Calculated properties

Sn4GeSi7 (Pm) by GFN1-xTB (tight binding) (remark: without LO-TO splitting) → top optical phonon 495 cm-1
strontium zinc fluoride SrZnF4 (Cmc21), cell parameters taken from BaZnF4 by HSE06@PBE → calculated band gap 6.76 eV
Be3ZnS2Se2 (R3m) by PET-OMat-S (machine-learned potential) → energy of formation -0.84 eV/atom
zincblende gallium(III) arsenide (F-43m), -3% [111] uniaxial strain by GFN1-xTB (tight binding) → energy relative to the unstrained cell 5.864 meV/atom, uniaxial stress, positive in tension -2.711 GPa
ordered Mg0.5Hg0.5O (P3m1) by SevenNet-l3i5 (machine-learned potential) → elastic constant C44 21.67 GPa
gold aluminum selenide AuAlSe2 (P3m1) by PET-MAD-S 1.6 (machine-learned potential) → elastic constant C11 57.22 GPa, elastic constant C12 43.64 GPa, elastic constant C13 -3.52 GPa, elastic constant C33 57.95 GPa, elastic constant C44 0.03 GPa
lead titanium tin oxide PbTi2SnO6 (P4/mmm) by DFT (PBEsol) → volume 12.0 Å³/atom
VPtSSe3 (P3m1), (0001)-plane biaxial strain: -4.5% by PBE+D3(BJ) → strain normal to the (0001) plane 7.279 %
ordered Sr0.5Ca0.5TiO3 (I-42m), under biaxial strain of -4.5% in the (001) plane, other dimensions fixed by rSCAN → calculated smallest direct gap 2.946 eV
ordered In1.5Al0.5O3 (Cm) by DFT (PBEsol) → calculated band gap 1.24 eV
GaAlNP (P3m1), (0001)-plane biaxial strain: -1% by DFT-LDA → lattice constant a 3.420 Å, lattice constant c 11.40 Å, density 4.075 g/cm³, mean distance to the nearest neighbour 2.041 Å, shortest distance from Ga to its first shell of neighbours 1.962 Å, longest distance from Ga to its first shell of neighbours 2.308 Å
MgZnSe2 (P3m1), +1.6% biaxial strain in the (0001) plane by PBEsol+D3(BJ) → volume 24.6 Å³/atom
CsCuCl2 (Cmcm) by r2SCAN meta-GGA → volume 27.0 Å³/atom
ordered In0.5Ga0.5P0.75Sb0.25 (Amm2), -1.6% [100] uniaxial strain by DFT (PBE) → energy relative to the unstrained cell 1.874 meV/atom, uniaxial stress, positive in tension -1.452 GPa
Mg2CdAsP (Pmm2), -3.6% uniaxial strain along [010], other dimensions held by DFT (PBEsol) (remark: doubtful: the average over energy may be far from the value at the Fermi level itself, and can even change the other way) → density of states within about 0.4 eV of the Fermi level 0.143 states/eV per atom
ordered HgSe0.5Te0.5 (R3m) by PET-OMat-S (machine-learned potential) → volume 33.9 Å³/atom